Calculated properties

Calculations on the bismuth iron aluminum oxide Bi2FeAlO6 (No. 146) (shear strain of +1.12% between the [0001] and [11-20] directions) with PBEsol yield a net magnetization of 0.50 μB per atom.
With r2SCAN, we obtain for MgNiO2 (R-3m) a net magnetization of 0.49 μB per atom.
With PBE+U, we obtain for Mn8AgO13 (R-3) a net magnetization of 1.41 μB per atom.
With PBE+U, we obtain for the cesium iron oxide Cs2Fe2O3 (No. 199) a net magnetization of 0.00 μB per atom.
Calculations on the barium tin ruthenium oxide Ba2SnRuO6 (No. 225) with optB86b-vdW yield a net magnetization of 0.21 μB per atom.
With r²SCAN+rVV10, we obtain for Fe8Co7Ni intermetallic (No. 123) (-1% (001) biaxial strain) a net magnetization of 2.32 μB per atom.
With PBE+U, we obtain for the iron nickel oxide FeNi6O8 (No. 166) a net magnetization of 0.27 μB per atom.
Calculations on Co3NiFe4 intermetallic (No. 229) (-4.5% [001] uniaxial strain) with r2SCAN yield a net magnetization of 2.28 μB per atom.
With r2SCAN, we obtain for the copper nickel selenide Cu2NiSe3 (No. 187) (under an applied pressure of 3 GPa) (remark: doubtful) a net magnetization of 0.17 μB per atom.
With PBEsol, we obtain for the europium magnesium oxide Eu2MgO3 (No. 71) (-2.4% (010) biaxial strain) a net magnetization of 2.33 μB per atom.
With LDA, we obtain for an ultrathin sheet of vanadium tin platinum sulfide VSn2PtS8 a net magnetization of 0.08 μB per atom.
Calculations on the chromium aluminum fluoride CrAlF5 (No. 71) (same cell size and shape as CrGaF5) with PBEsol yield a net magnetization of 0.57 μB per atom.
Calculations on Li3Mn2Si (Fd-3m) with PBE yield a net magnetization of 1.01 μB per atom.
Calculations on the potassium rubidium vanadium fluoride KRbVF6 (No. 216) with PBE+U yield a net magnetization of 0.11 μB per atom.
Calculations on Mn2Cu3 (I4/mmm) (-1% uniaxial strain along [100]) with PBEsol yield a net magnetization of 1.47 μB per atom.
Calculations on Pd4GeV (P-6m2) with PBEsol yield a net magnetization of 0.29 μB per atom.
Calculations on NiSb2O4 (No. 135) with PBE+U yield a net magnetization of 0.00 μB per atom.
Calculations on DyY intermetallic (No. 187) with LDA yield a net magnetization of 2.32 μB per atom.
With r2SCAN, we obtain for the sodium lanthanum ruthenium oxide NaLaRu2O6 (No. 38) (+3% (001) biaxial strain) a net magnetization of 0.26 μB per atom.
Calculations on ThFe4Al8 intermetallic (No. 139) (-0.75% [110] uniaxial strain) with PBEsol yield a net magnetization of 0.39 μB per atom.
Calculations on AgCrS2 (R3m) (+1.5% uniaxial strain along [1-100]) with PBE yield a net magnetization of 0.75 μB per atom.
Calculations on the cadmium chromium fluoride CdCrF4 (No. 140) (shear strain of +4.5% between the [110] and [001] directions) with LDA+U yield a net magnetization of 0.67 μB per atom.
Calculations on hexagonal iron monoselenide with PBEsol yield a net magnetization of 1.16 μB per atom.
Calculations on Cr3Si (trichromium silicide) (No. 225) (+3% (110) biaxial strain) with revPBE (remark: doubtful) yield a net magnetization of 0.50 μB per atom.
With PBE, we obtain for the scandium chromium iron oxide Sc2CrFeO6 (No. 146) a net magnetization of 0.20 μB per atom.
With AM05, we obtain for FePdNi2 intermetallic (No. 160) (-3% [0001] uniaxial strain) a net magnetization of 1.09 μB per atom.
Calculations on Mn6AuInC2 (P4/mmm) with AM05 yield a net magnetization of 1.43 μB per atom.
Calculations on the lanthanum vanadium selenide LaVSe4 (No. 187) with optB88-vdW yield a net magnetization of 0.33 μB per atom.
With r2SCAN, we obtain for Rh4CoAl3 intermetallic (No. 156) a net magnetization of 0.12 μB per atom.
In the lab, MnNiO3 (R-3) shows a saturation moment per atom of 0.14 μB (ilmenite, approximate, per formula unit). Calculations on ilmenite-type MnNiO3 with PW91 (remark: not the ground state) yield a net magnetization of 1.00 μB per atom.
With PBE+U, we obtain for the cesium titanium chromium oxide Cs2Ti4Cr2O13 (No. 12) a net magnetization of 0.19 μB per atom.
With PBEsol, we obtain for Ta4Co6RhCu (Cm) (at 4.5 GPa) a net magnetization of 0.17 μB per atom.